Calculated properties

* AlGa₇Te₃Se₅ (space group P3m1, #156), +0.75% biaxial strain in the (0001) plane: MACE-MPA-0+D3(BJ) (machine-learned potential) mean atomic volume 26.6 Å³ per atom
* Mg₄Cd₂Se₃S₃ (space group P1, #1): r2SCAN m_e* 0.22 m₀
* ZnCdCs₂F₆ (space group P4/mmm, #123), P4/mmm order with 33% unlike pairs: HSE06 total energy with respect to the Fm-3m-ordered phase 11.57 meV per atom
* dimanganese phosphide (Mn₂P) (space group P6₃/mmc, #194): r2SCAN bulk elastic modulus 226 GPa